First-principles data

NaO3 (sodium ozonide) (space group Imm2), (100) surface plane, 9.3 Å thick film by hybrid DFT (HSE06) (remark: doubtful: the cells may differ in a second way, such as a distortion that only some of them made, so their differences needn't come from the stated change) => work function Φ 5.63 eV
Rh-Pt compound Rh5Pt2 (space group I4/mmm), (101) surface plane, 8.0 Å thick film by DFT-PBEsol => work function Φ 4.99 eV
Rh-Co compound RhCo2 (space group P4/nmm), (101) surface plane, 10.0 Å thick film by DFT-PBEsol => work function Φ 4.67 eV
CrMoCN (space group P3m1), (11-20) surface, 7.0 Å film by BEEF-vdW => work function Φ 4.36 eV
MgLaSi2 (magnesium lanthanum silicide) (space group I41/amd), (110) surface plane, 4.5 Å thick film by vdW-DF => work function Φ 3.11 eV
W-Rh compound WRh3 (space group P63/mmc), (10-10) surface plane, 14.1 Å thick film by DFT-PBEsol => work function Φ 4.95 eV
Ni-Cu compound NiCu3 (space group Pmmn), (001) surface plane, 12.9 Å thick film by HSE12s => work function Φ 4.45 eV
Rh2PdSi2 (rhodium palladium silicide) (space group P4/mbm), (101) surface plane, 10.3 Å thick film by HISS => work function Φ 4.80 eV
CuAsO2, neutral Cu vacancy in a sheet, 32-atom cell by hybrid DFT (HSE06) (remark: doubtful) => work function Φ 5.58 eV
NbMo3S8 (space group Cm), sheet, 1 layer by DFT (r2SCAN) => work function Φ 6.05 eV
Sr-Mg-Au-Sn compound Sr3Mg2Au3Sn (space group Amm2), (010) surface plane, 13.5 Å thick film by DFT-PBEsol => work function Φ 2.83 eV
Sr6Pt2Pd (space group P-31m), (10-11) surface, 14.1 Å film by DFT-PBEsol => work function Φ 2.60 eV
Fe4Pt3Ni (space group P4/mmm), (110) surface, 9.4 Å film by HSEsol => work function Φ 4.76 eV
Au-Cu compound AuCu2 (space group I4/mmm), (110) surface plane, 4.3 Å thick film by DFT (r2SCAN) => work function Φ 4.97 eV
Mg-Y-Pt-Al compound Mg3Y3Pt2Al (space group P-62m), (10-10) surface plane, 19.3 Å thick film by r2SCAN+SOC => work function Φ 3.17 eV
In3Te (indium telluride) (space group Pnma), (001) surface plane, 9.7 Å thick film by DFT-PBEsol => work function Φ 3.95 eV